{"formula": "the reaction Ni(CH2CHCH2)2(g) + 12 H2O(g) → Ni(s) + 6 CO2(g) + 17 H2(g)", "xc": "CCSD(T) with measured sublimation enthalpies", "reaction enthalpy at 298 K [eV]": 4.19}